Calculated properties

Crystal & System & Theory & Remark & Result \\
\hline
Rh(cyclo[CH2CHCHCHCHCH])(C5H4Et)/Rh(100) & - & rev-vdW-DF2 & an adsorbate's ring lies on the surface, and has nearly left its metal; some starts fell apart, so it may be short-lived & net Bader charge of the adsorbate -0.43 e; change in work function due to adsorption of one adsorbate per 1.82 nm² -1.04 eV; harmonic ν_max of the adsorbate 3107 cm-1 \\
CH3-precovered (7.8 nm⁻²), Si-terminated NbSi2(10-12) with adsorbed SiH2Cl & 1.53 nm² cell & rev-vdW-DF2 & the surface itself rearranges; the layer rearranges into a higher form than its reference, and a lower one may exist; may include a further rebuilding of the surface & net Bader charge of the adsorbate -0.61 e; ΔΦ_ads 0.22 eV; harmonic ν_max of the adsorbate 2097 cm-1 \\
atomic hydrogen on the Si-terminated (011) surface of PtSi (lattice axes b < a < c), precovered with 3.8 CH2CHCH2 per nm² & 1.58 nm² cell & rev-vdW-DF2 & - & net Bader charge of the adsorbate -0.63 e; ΔΦ_ads 0.16 eV; harmonic ν_max of the adsorbate 2041 cm-1 \\
SiH2I on Si-terminated tetragonal WSi2(112) with 18.5 preadsorbed W atoms per nm² & 1.24 nm² cell & rev-vdW-DF2 & an adsorbed state may be short-lived; the layer is metastable & net Bader charge of the adsorbate -0.64 e; ΔΦ_ads -0.11 eV; harmonic ν_max of the adsorbate 1421 cm-1 \\
pyridine adsorbed on Ge(110), with one H on each top Ge atom & coverage 0.74 per nm², intact & r2SCAN+rVV10 & - & net Bader charge of the adsorbate 0.00 e; vacuum level shift upon adsorption -0.22 eV \\
ZrCl4 adsorbed on AlN(0001), with OH on three in four of the top Al atoms and H2O on the rest & coverage 1.00 per nm², intact & r2SCAN+rVV10 & partly dissociated, with a bond stretched by over 18%; the slab has an unscreened polarization field; the surface is metastable, as it has a lower form; a bond of the surface opens & net Bader charge of the adsorbate -0.09 e; vacuum level shift upon adsorption 1.82 eV \\
N2H4 on I-precovered Mo(110) (6.2 I/nm²) & 1.12 nm² cell & rev-vdW-DF2 & - & net Bader charge of the adsorbate 0.05 e; ΔΦ_ads -0.29 eV; harmonic ν_max of the adsorbate 3328 cm-1 \\
Al(CH3)2 adsorbed on Al/Sc-terminated Al3Sc(111) precovered with 2.5 (MeCp) per nm² & 2.03 nm² cell & rev-vdW-DF2 & the surface itself rearranges; may include a further rebuilding of the surface & net Bader charge of the adsorbate -0.23 e; ΔΦ_ads -0.01 eV; harmonic ν_max of the adsorbate 3007 cm-1 \\